Calculated properties

Q: What does ωB97X-D3(BJ) give for an intermediate of the gas-phase ligand exchange Ir(hfac)(CO)2 + Si2H6 → IrH(CO)2 + CF3C(O)CHC(CF3)OSiH2SiH3 (singlet, whose only reacting bonds are the old Ir-O and the new Ir-H; hfac: hexafluoroacetylacetonate)?
A: The scissile Ir–O bond distance is 2.08 Å, the Mayer bond order (MBO) of the Ir–O bond cleaved during the reaction is 0.63, the scissile Si–H bond distance is 2.68 Å, the Mayer bond order (MBO) of the Si–H bond cleaved during the reaction is 0.07, the r_Ir–H (bond formed during the reaction) is 1.61 Å and the Mayer bond order of the new Ir–H bond made by the reaction is 0.83.